## hexagonal Co6 Ge6 Mg1 [P6/mmm], -0.5% equibiaxial strain in (10-10)
DFT-PBEsol results
average DOS within approximately ±0.4 eV of the Fermi level: 0.551 states/eV per atom
total energy per atom referenced to zero strain: 0.780 meV per atom
mean in-plane normal stress in the tension-positive convention: -2.045 GPa